First-principles data

bare m-HfO2(-111) surface, reacted hexafluorobutadiene (split into C4F5 (on Hf and O) and F (on Hf)), at a coverage of 0.76/nm²; r²SCAN on r²SCAN+rVV10 geometries (remark: other products may be lower); adsorbate-induced vacuum level shift relative to the adsorbate-free surface 0.10 eV